3C-SiC [F-43m], interstitial H, charge -1 by r²SCAN + T-matrix (remark: not checked against measurements; the defect's scattering is probably a little low; a weak resonance can come from the cell's size) -> resonant phonon-scattering frequency 7.2 THz
a-Si3N4 surface bearing 4.3 NH2 groups and 4.3 NH groups per nm², reaction N-H* + APTES → N-Si(OEt)2(C3H8N)* + EtOH (APTES = (3-aminopropyl)triethoxysilane), 1.16 nm² cell, gas at 10 Pa by transition-state theory on optB88-vdW//r²SCAN+rVV10 (remark: r2SCAN+rVV10 missed its lab check on sticking probabilities; a higher saddle may lie on the way; crowded by its periodic images; its edge-sharing tetrahedra may be unusually reactive; one patch of a glass that a learned potential made; the slab has a lower form; with estimated vibrations) -> log10 of the net rate per site in s⁻¹, ignoring competing reactions (150 °C) -4.3, log10 of the net rate per site in s⁻¹, ignoring competing reactions (250 °C) -3.7, log10 of the net rate per site in s⁻¹, ignoring competing reactions (350 °C) -3.8, log10 of the net rate per site in s⁻¹, ignoring competing reactions (450 °C) -3.9
the gas-phase ligand exchange SnCl4 + BH3 → SnHCl3 + BH2Cl by ωB97X-D3(BJ) -> activation entropy at 298 K and 1 bar (from separated reactants, singlet path) -136.9 J/(mol K), zero-point contribution to the activation enthalpy (from separated reactants, singlet path) 12.9 kJ/mol
gas-phase reaction Al(C2H5)2(MeCp) → Al(C2H5)2 + MeCp by ωB97M(2)//PBE0-D3(BJ) (remark: not checked against measurements) -> reaction enthalpy at 298 K 338.9 kJ/mol
amorphous mixed oxide of indium, gallium and zinc in the atomic proportions 2:1:1, 18 Ga atoms, defect-free, quenched sample 2 by r2SCAN (remark: not checked against measurements; a learned potential made the glass) -> mean initial-state Ga 1s binding-energy shift (of the 12 bonded to 4 O, relative to the mean of all) -0.02 eV, mean initial-state Ga 1s binding-energy shift (of the 6 bonded to 5 O, relative to the mean of all) 0.03 eV
gas-phase reaction e + TeH → H⁺ + Te + 2e by ωB97M-V//ωB97X-D3(BJ) (remark: not checked against measurements) -> thermochemical threshold energy at 0 K 16.19 eV
first intermediate in the aqueous cleavage of the Si-N bond of Si(OSiH3)(NH2)2-NHSiH3 (a cluster model of silicon oxynitride) by OH⁻, 3 further explicit waters, etchant at 1 mol/L, associative path; at this point: adduct by B3LYP-D4/C-PCM -> Si-N distance (bond to the leaving group) 1.754 Å
anatase TiO2 with 1 Sn for Ti in 8 formula units, (001) film at +2% biaxial strain, space group P2, the ideal anatase cell's axes a ≤ b by PBEsol on r²SCAN+rVV10 geometries (remark: this method missed its lab check) -> optical permittivity along a 6.41, optical permittivity along b 6.41, optical permittivity along c 6.07
adsorbed BHN(CH3)2 on W(110) by RPBE//rev-vdW-DF2 (remark: the same calculation in rev-vdW-DF2 missed its lab check) -> formation energy (against BH3(g), NH3(g), CH4(g) and H2(g)) -0.36 eV
otherwise adsorbate-free Si(001)-(2×1), reaction Si2H5* → SiH(SiH3)* + H* (decomposition of an adsorbed fragment; the group's H moves to a surface Si atom that is two bonds from its site, and its Si atom bonds to a surface Si atom that is two bonds from its site) at the two atoms of one dimer (Si-Si2H5 and Si-H), 2.36 nm² cell by r²SCAN+rVV10 (remark: a bare dimer is flat rather than buckled in some state; other bonds change too) -> zero-point correction to the activation barrier -0.09 eV, zero-point correction to the reaction energy 0.02 eV
pristine RuAl(110), surface Ru atom (bonded to 6 Al and 4 Ru, and to 2 C of the adsorbate; 0.2 Å above the adsorbate-free surface's top heavy atom) beside reacted tricarbonyl(2,3-dimethylbutadiene)ruthenium (split into C8H10O2Ru (on Al and Ru) and CO (on Ru)), coverage 1.00 per nm² by PBEsol ΔSCF on r²SCAN+rVV10 geometries (remark: its lab check passed, but had no case like this; other products may be lower) -> core-level Ru 3d5/2 binding-energy shift (relative to the substrate's own line) 0.67 eV
In2RuLi [Fm-3m], (001) top surface, current in that plane and perpendicular to [110], single crystal with fully diffuse surfaces by r²SCAN + a Boltzmann size-effect model (remark: not checked against measurements; its bulk resistivity comes from a calculation that missed its lab check) -> thin-film resistivity at 295 K (5 nm thick) 22.2 μΩ cm, thin-film resistivity at 295 K (10 nm thick) 16.9 μΩ cm, thin-film resistivity at 295 K (20 nm thick) 14.0 μΩ cm
substitutional Cl on the S site in a freestanding puckered GeS monolayer by HSE06 (remark: the same atoms are lower as another defect; such values missed their lab check) -> transition level above valence band (+1/0) 1.24 eV, transition level below conduction band (+1/0) 1.22 eV, transition level relative to the vacuum level (+1/0) -4.35 eV, transition level above valence band (0/-1) 1.62 eV, transition level below conduction band (0/-1) 0.84 eV, transition level relative to the vacuum level (0/-1) -3.97 eV
fourth transition state in the aqueous cleavage of the Si-N bond of Si(NH2)3-NHSiF3 (a cluster model of silicon nitride) by acid hydrolysis with H3O⁺, 3 further explicit waters, etchant at 1 mol/L, associative path; at this point: 3 H transfers by B3LYP-D4/C-PCM -> Si-N distance (bond to the leaving group) 1.823 Å, magnitude of the imaginary frequency 357 cm-1
amorphous In-Ga-Zn oxide (In:Ga:Zn = 2:2:1), In atom (bonded to 5 O and 1 H; to 5 O without the defect; 2.04 Å from the defect) at interstitial H (charge -1; as H on metal; nearest metals In at 1.9 Å, In at 2.0 Å, In at 2.2 Å, Zn at 2.9 Å and Ga at 3.2 Å) by r2SCAN (remark: not checked against measurements; a learned potential made the glass; usually not the lowest form at this charge; without the cell's charged background, about 0.2 eV higher per unit of positive charge; with the core hole its sign may differ) -> initial-state In 1s binding-energy shift (relative to its element's mean in the defect-free film) -0.22 eV, initial-state In 1s binding-energy shift (relative to the same atom without the defect) -0.16 eV
Cu native-oxide surrogate, Cu2O(100) with 5.6 bridging OH per square nanometer, MoCl5 adsorbed on a full inhibitor layer of bis(dimethylamino)dimethylsilane (bound by SiMe2(NMe2)2 + H* → SiC4H12N* + C2H7N; 1.4 per nm²), less one molecule per cell,, 1.43 nm² cell by transition-state theory on r²SCAN+rVV10 (remark: not checked against measurements; with estimated vibrations) -> Arrhenius activation energy of molecular desorption (400 °C) 2.96 eV, log10 of the prefactor of molecular desorption in s⁻¹ (400 °C) 16.9, log10 of the rate constant of molecular desorption in s⁻¹ (250 °C) -11.6, log10 of the rate constant of molecular desorption in s⁻¹ (400 °C) -5.3, log10 of the rate constant of molecular desorption in s⁻¹ (550 °C) -1.2